DFT results

At the r²SCAN+rVV10 level, the Sc2MgO(10-12) surface in No. 194 shows a γ_surf of 1.25 J/m².
At the r²SCAN level, the PrNb2Ir2(103) surface in No. 139 shows a γ_surf of 1.82 J/m².
At the GGA-PBEsol level, the Zr4CN3(01-18) surface in No. 166 shows a γ_surf of 1.67 J/m².
According to r²SCAN+rVV10, the LaTiBi3(110) surface in No. 57 has a γ_surf of 0.82 J/m².